Computed values

Compound; Symmetry; Case; Theory; Result
chalcopyrite-type ZnGeP₂; -; Si-for-P substitution (Si_P); the study of a defect in HSE06 (with r2SCAN's lattice and size correction); "donor ionisation energy EC − ED calculated with HSE06 1.90 eV; EA − E_VBM of the defect (HSE06) 0.53 eV; HSE06 depth of the defect's deepest level from the nearer band edge 0.53 eV"
AgPN2; I-42d; Pd on Ag's site; the study of a defect in HSE06 (with r2SCAN's lattice and size correction); "donor ionisation energy EC − ED calculated with HSE06 2.82 eV; EA − E_VBM of the defect (HSE06) 2.58 eV; HSE06 depth of the defect's deepest level from the nearer band edge 0.78 eV; defect emission band maximum from the HSE06 hybrid functional 2.06 eV; classical capture barrier of the defect (HSE06) 2.07 eV"
zircon-type ScVO₄; I4₁/amd; Mg-for-Sc substitution (Mg_Sc); the study of a defect in HSE06 (with r2SCAN's lattice and size correction); "donor ionisation energy EC − ED calculated with HSE06 3.17 eV; EA − E_VBM of the defect (HSE06) 1.07 eV; HSE06 depth of the defect's deepest level from the nearer band edge 1.07 eV"
Cs3K2Sr2Ta2O8F3; C2/m; Ba on Cs's site; the study of a defect in HSE06 (with r2SCAN's lattice and size correction); "donor ionisation energy EC − ED calculated with HSE06 0.23 eV; HSE06 depth of the defect's deepest level from the nearer band edge 0.23 eV"